Computed values

Within r²SCAN, Ir5Ge3 (#166) is found to have a shear modulus G of 76 GPa and a Young's modulus (Y) of 206 GPa.
InAlCl4 (#14) was studied in r²SCAN, where its shear modulus G equals 4 GPa and its Young's modulus (Y) equals 10 GPa.
KWO3 (#201) was studied in r2SCAN+rVV10, where its shear modulus G equals 62 GPa and its Young's modulus (Y) equals 157 GPa.
Within r²SCAN, Cu2WTe2Se2 (#42) is found to have a shear modulus G of 14 GPa and a Young's modulus (Y) of 34 GPa.